Within GGA-PBEsol, Pb4Sn4Se5STe2 (space group Fmm2) is found to have an energy of mixing from Pb2Sn2S3Te and Pb2Sn2Se3Te in the Pmm2 structure of -3.597 meV/atom.